Simulation summary

## gallium monoarsenide (GaAs), gallium-on-arsenic antisite neighboring nitrogen incorporated on the arsenic sublattice, charge-state-specific ground-state geometry
DFT-HSE06 results
remark: the spin is unsure
minimum principal component of the elastic dipole tensor for q = 0 (positive = expansive): -13.0 eV
middle principal value of the elastic dipole tensor Pij at q = 0 (positive = expands the crystal): -12.1 eV
elastic dipole tensor, max. principal value (q = 0, > 0 for expansion): -8.2 eV

## baddeleyite (zirconium(IV) oxide), magnesium incorporated on the zirconium sublattice neighboring niobium incorporated on the zirconium sublattice, charge-state-specific ground-state geometry
DFT-HSE06 results
remark: the supercell may bias an open shell's anisotropy; not checked against measurements
biaxial strain coefficient of the formation energy ((001) plane, tensile strain positive) in charge state -2, Fermi energy at the valence-band maximum: -27 meV/%
slope of defect formation energy vs. tensile strain, uniaxial stress along [100], charge -2, Fermi level at the valence band edge: -62 meV/%

## amorphous In-Ga-Zn oxide (In:Ga:Zn = 2:1:1), O atom (neighbours In at 2.15 Å (which has 5 O), In at 2.23 Å (5 O), In at 2.27 Å (6 O), In at 2.27 Å (6 O)), defect-free, quenched sample 7, 1 eV broadening, energy scale calibrated to ZnO's measured peak
r2SCAN with a full core hole results
remark: such values missed their lab check; a learned potential made the glass
onset energy of the oxygen K-edge NEXAFS spectrum at the 0.25 Mb level: 531.28 eV
center of mass of the O K-edge XAS spectrum between 528 and 548 eV: 538.19 eV
1st peak energy in O K-XANES (of 3 peaks): 532.8 eV
O K-edge photoabsorption peak location (no. 2 of 3): 536.3 eV
hν at O K-edge XAS peak 3 of 3: 538.7 eV

## the reaction Al(CH3CH(CH2)CH3)3Cl* → Al(CH3CH(CH2)CH3)3* + Cl* on Al/Ru-terminated RuAl(110)
rev-vdW-DF2 results
remark: the barrier may be too low, as DFT didn't follow the whole path
Al–Cl distance in the transition state, breaking bond: 2.91 Å
magnitude of the imaginary vibrational wavenumber at the saddle point, slab kept rigid: 100 cm⁻¹
net QTAIM charge on the adsorbate in the transition state: -0.58 e
ΔE_ZPE‡ for the forward reaction: -0.02 eV

## perovskite SrTiO3 with 4 Ba for Sr and 4 Hf for Ti in 8 formula units, one quasi-random cell, stress-free, space group Cc, pseudocubic axes a ≤ b ≤ c, single domain at 0 K and fixed strain
DFT-PBEsol results
remark: the same calculation in r2SCAN+rVV10 missed its lab check; omits the quantum motion that keeps real SrTiO3 non-polar
a-axis relative permittivity between −1 and +1 MV/cm: 64.8
field-induced polarization along a at 1 MV/cm (stiffer sense): 5.13 μC/cm²
energy storage density at 1 MV/cm along the a axis, in the stiffer sense: 2.49 J/cm³
ΔPa at E = 1 MV/cm (softer polarity): 6.17 μC/cm²
a-axis stored energy density U at 1 MV/cm for the softer polarity: 3.21 J/cm³

## splitting of H2* into 2 H* on RhAl(110) terminated by both Al and Rh, with H precoverage of 13.8 per nm², surface cell area 1.01 nm²
RPBE//rev-vdW-DF2 results
remark: getting through the layer probably has a higher barrier; it binds differently on the clean surface
transition-state destabilisation relative to the clean surface, both energies referenced to the gas (positive = less stable): 0.59 eV

## 5-atom niobium nucleus on the graphene surface, lowest-energy structure found, unreacted with the surface
DFT-PBEsol results
remark: the same calculation in r2SCAN+rVV10 missed its lab check; the program warned about an electronic state
mean adsorption energy per atom relative to free atoms (positive = exothermic): 5.05 eV

## gas-phase protolysis Nb((CH3)3CN)(N(CH3)2)3 + H2O2 → Nb((CH3)3CN)(N(CH3)2)2(OOH) + HN(CH3)2
transition-state theory with Eckart tunneling on r2SCAN-D4//ωB97X-D3(BJ) results
remark: the same calculation in ωB97M-V missed its lab check on rates; part of the path wasn't followed, so the barrier may be higher; overstated, as the saddle lies below the reactants
base-10 logarithm of the limiting high-pressure rate constant k∞ in cm³ molecule⁻¹ s⁻¹ at 100 °C: -9.6
base-10 logarithm of the limiting high-pressure rate constant k∞ in cm³ molecule⁻¹ s⁻¹ at 200 °C: -10.5
base-10 logarithm of the limiting high-pressure rate constant k∞ in cm³ molecule⁻¹ s⁻¹ at 300 °C: -11.2
base-10 logarithm of the limiting high-pressure rate constant k∞ in cm³ molecule⁻¹ s⁻¹ at 400 °C: -11.7